Calculated properties

compound; system; method; remark; quadrupole coupling C_Q of ¹¹⁵In [MHz]
amorphous InGaZnO4 of low density (5.53 g/cm³); "In atom (bonded to 6 O; 3.89 Å from the defect) at an O vacancy holding one H (charge -1; as H on metal; the missing O was bonded to 2 In and 1 Zn; nearest metals Zn at 1.7 Å, In at 1.7 Å, In at 2.3 Å, Zn at 3.2 Å and In at 3.3 Å)"; HSE06 on r²SCAN geometries; "such values missed their lab check, which had only other elements; a learned potential made the glass; metals trap two of the electrons, and in HSE06 such forms are almost never as stable as charge +1; the sign means little, as η is near 1"; 336